Compound, Symmetry, Case, Functional, Result
Ti2Ga2O7, "P21/c, no. 14", -, PBEsol, bulk modulus K 78 GPa
V2MnBaK2O8, "P-3m1, no. 164", "neutral oxygen vacancy (Vac_O) (2-fold site), 28 atoms per supercell", vdW-DF, net μ_spin per cell 10 μB; largest atomic spin magnetic moment 4.441 μB